We ran r2SCAN+U on HoCu₃CrTi₃O₁₂ (#1) and found that its V/N is 10.8 A^3/atom.